Calculated properties

Mg3Sn in Pm-3m
functional: PET-MAD-S 1.6 (machine-learned potential)
volume per atom: 22 Å3/atom

tetragonal ZrO2, +3% biaxial strain in (110), no Poisson relaxation
functional: B3LYP
calculated lowest direct band-gap energy E_dir: 5.897 eV
measured: ZrO2 (tetragonal, P42/nmc): smallest direct gap = 5.87 eV (film, nanostructure, 5 nm layers in Al2O3 nanolaminate, Al2O3 absorption subtracted, optical transmission and reflection)

trigonal In4TeSeS2 in #156, +1.5% (0001) biaxial strain
functional: PET-MAD-S 1.6+D3(BJ) (machine-learned potential)
strain-induced change in total energy: 3.182 meV atom⁻¹
mean in-plane stress σ∥ (positive = tensile): 1.137 GPa

ZrTiSi4 in F222, +1.6% uniaxial strain along [010]
functional: PET-OMat-S (machine-learned potential)
volume per atom: 16 Å3/atom

InNbS2Se2 in Pm, +1.5% uniaxial strain along [001], other dimensions held
functional: rev-vdW-DF2
strain-induced change in total energy: 0.841 meV atom⁻¹
σ_uniaxial (tensile > 0): 0.818 GPa

trigonal intermetallic FeCo4Ni3 in #156, +1.8% [11-20]/[1-100] shear strain
functional: MEAM (force field)
strain-induced change in total energy: 0.985 meV atom⁻¹
shear stress: 1.577 GPa

L10 AuAg in #123, uniaxial strain ∥ [100]: +1.5%
functional: DFT (PBE)
remark: without LO-TO splitting
highest-frequency Γ mode without LO–TO splitting: 146 1/cm

rhombohedral intermetallic CoPtNi2 in #166
functional: DFT (PBE)
remark: doubtful: it includes the strain energy of another functional's geometry
E_f: 0.0 eV/atom

orthorhombic AlTaO4 (aluminum tantalum oxide) in #65
functional: HSEsol
calculated bandgap energy: 3.3 eV

Sn3PtSe8 in C2/m, +1% biaxial strain in the (001) plane
functional: rev-vdW-DF2
maximum first-shell Pt–neighbour separation r_max: 2.542 Å
out-of-plane strain normal to (001): -0.467 %

trigonal intermetallic Ag5CuSn6 in #164, -1.5% (0001) biaxial strain
functional: DFT (r2SCAN)
volume per atom: 22 Å3/atom

monoclinic ordered Sn0.5Ge2.5N4 in #6
functional: DFT (r2SCAN)
minimum first-shell distance around Sn: 1.962 Å
maximum first-shell Sn–neighbour separation r_max: 2.024 Å

hexagonal intermetallic TiMn2 in #194, -1.5% (0001) biaxial strain
functional: DFT (r2SCAN)
density of states N(E) averaged over approximately EF ± 0.4 eV: 1.188 states/eV per atom
strain-induced change in total energy: 6.517 meV atom⁻¹
mean in-plane stress σ∥ (positive = tensile): -5.611 GPa

chalcopyrite CuInSe2, uniaxial strain ∥ [001]: -3%
functional: DFT (PBEsol)
strain-induced change in total energy: 2.505 meV atom⁻¹
σ_uniaxial (tensile > 0): -1.056 GPa

orthorhombic CdGeO2Cl2 in #25
functional: DFT (LDA)
calculated lowest direct band-gap energy E_dir: 1.055 eV

wurtzite BeO in #186, uniaxial strain ∥ [0001]: +0.8%
functional: Tersoff (force field)
strain-induced change in total energy: 0.714 meV atom⁻¹
σ_uniaxial (tensile > 0): 3.845 GPa